| Formula | System | Method | Remark | Result |
|---|---|---|---|---|
| baddeleyite (ZrO2) | point defect Be_Zr, N↑ − N↓ equivalent to 0 μB at q = 0 and 1 μB at q = -1, higher-lying local minimum at q = -1 | hybrid DFT (HSE06) | it has rearranged away from the named sites; the same atoms are lower as another defect; one charge is never the lowest (negative U); one vibration describes it poorly; from an extrapolated curve; such values missed their lab check | S_HR in charge state 0, from the geometry of charge state -1 29; S_HR in charge state -1, from the geometry of charge state 0 92 |
| hexagonal La2O3 | point defect Sn_La, N↑ − N↓ equivalent to 0 μB at q = +1 and 1 μB at q = 0, higher-lying local minimum at q = 0 | hybrid DFT (HSE06) | one charge is never the lowest (negative U); one vibration describes it poorly; such values missed their lab check | S_HR in charge state +1, from the geometry of charge state 0 66; effective phonon energy ħΩ in charge state +1, along the +1/0 configuration coordinate 31 meV; effective phonon energy ħΩ in charge state 0, along the +1/0 configuration coordinate 21 meV |